Calculated properties

formula; space group; observed; method; result
Ba2EuS6; C2; -; r²SCAN; "volumetric mass density 4.40 g/cm³; energy relative to competing phases 89 meV atom⁻¹; cohesive energy (E_coh) 4.27 eV/atom"
Ca2As; R-3m; -; r²SCAN; "volumetric mass density 2.32 g/cm³; energy relative to competing phases 150 meV atom⁻¹; cohesive energy (E_coh) 3.36 eV/atom; density of states at the Fermi energy 0.56 per eV per atom"
BiAsO3; #76; -; GGA-PBEsol; volumetric mass density 7.70 g/cm³
Sc2ReC2N; #194; -; r²SCAN; "volumetric mass density 8.00 g/cm³; energy relative to competing phases 9 meV atom⁻¹; cohesive energy (E_coh) 6.95 eV/atom; density of states at the Fermi energy 0.05 per eV per atom"
Cs2LiNbS4; #5; -; r²SCAN; "volumetric mass density 3.13 g/cm³; energy relative to competing phases 6 meV atom⁻¹; cohesive energy (E_coh) 4.13 eV/atom"
K6HfTi2O9; #38; -; r²SCAN; "volumetric mass density 3.66 g/cm³; energy relative to competing phases 6 meV atom⁻¹; cohesive energy (E_coh) 5.25 eV/atom"
ScB2C2; #55; density = 3.35 g/cm³ (from unit cell); r²SCAN; "volumetric mass density 3.26 g/cm³; energy relative to competing phases 4 meV atom⁻¹; cohesive energy (E_coh) 6.87 eV/atom; density of states at the Fermi energy 0.18 per eV per atom"
La3SbN; Pm-3m; -; r²SCAN+rVV10; "volumetric mass density 7.09 g/cm³; energy relative to competing phases 34 meV atom⁻¹; cohesive energy (E_coh) 5.32 eV/atom; density of states at the Fermi energy 0.76 per eV per atom"
LiPt2Ga; #225; -; GGA-PBE; "volumetric mass density 13.94 g/cm³; energy relative to competing phases -90 meV atom⁻¹; cohesive energy (E_coh) 4.54 eV/atom; density of states at the Fermi energy 0.55 per eV per atom"
SrS4O13; P1; -; r²SCAN+rVV10; "volumetric mass density 2.75 g/cm³; energy relative to competing phases 37 meV atom⁻¹; cohesive energy (E_coh) 4.46 eV/atom"
Lu3Ni4Ir2B3; #21; -; r²SCAN; "volumetric mass density 12.01 g/cm³; energy relative to competing phases 38 meV atom⁻¹; cohesive energy (E_coh) 6.02 eV/atom; density of states at the Fermi energy 0.31 per eV per atom"
K2PtTe; #63; -; r²SCAN+rVV10; "volumetric mass density 5.61 g/cm³; cohesive energy (E_coh) 3.35 eV/atom"
LuCI; #12; -; r²SCAN+rVV10; "volumetric mass density 7.57 g/cm³; energy relative to competing phases 2 meV atom⁻¹; cohesive energy (E_coh) 5.56 eV/atom; density of states at the Fermi energy 0.32 per eV per atom"
BaSnP2S6; #4; -; r²SCAN+rVV10; "volumetric mass density 3.46 g/cm³; cohesive energy (E_coh) 4.03 eV/atom"
NaLuF4; Cmc21; -; r²SCAN; "volumetric mass density 4.54 g/cm³; cohesive energy (E_coh) 5.31 eV/atom"
Cs6MgC48; #191; -; r²SCAN; "volumetric mass density 3.01 g/cm³; energy relative to competing phases 30 meV atom⁻¹; cohesive energy (E_coh) 6.80 eV/atom; density of states at the Fermi energy 0.22 per eV per atom"
Pb2BrCl3; #160; -; r²SCAN+rVV10; "volumetric mass density 5.67 g/cm³; energy relative to competing phases 52 meV atom⁻¹; cohesive energy (E_coh) 3.26 eV/atom"
SrZn(CN2)2; #63; -; r²SCAN; "volumetric mass density 3.38 g/cm³; energy relative to competing phases -4 meV atom⁻¹; cohesive energy (E_coh) 5.28 eV/atom"
Zr2SiAsPo2; #115; -; r²SCAN+rVV10; "volumetric mass density 7.90 g/cm³; energy relative to competing phases 40 meV atom⁻¹; cohesive energy (E_coh) 4.93 eV/atom; density of states at the Fermi energy 0.23 per eV per atom"
NaSbBr4; #52; -; r²SCAN+rVV10; "volumetric mass density 4.07 g/cm³; energy relative to competing phases 34 meV atom⁻¹; cohesive energy (E_coh) 2.65 eV/atom"
LiNi2Sn3; #187; -; r²SCAN; "volumetric mass density 7.18 g/cm³; cohesive energy (E_coh) 3.66 eV/atom; density of states at the Fermi energy 0.357 per eV per atom"
Ra3BaPt2; #164; -; r²SCAN; "volumetric mass density 6.86 g/cm³; energy relative to competing phases 3 meV atom⁻¹; cohesive energy (E_coh) 3.63 eV/atom; density of states at the Fermi energy 0.44 per eV per atom"
ThZrI4; #11; -; r²SCAN+rVV10; "volumetric mass density 6.68 g/cm³; energy relative to competing phases 35 meV atom⁻¹; cohesive energy (E_coh) 4.16 eV/atom"
Na2(NO3)Cl; #62; -; r²SCAN+rVV10; "volumetric mass density 2.29 g/cm³; energy relative to competing phases 17 meV atom⁻¹; cohesive energy (E_coh) 3.76 eV/atom"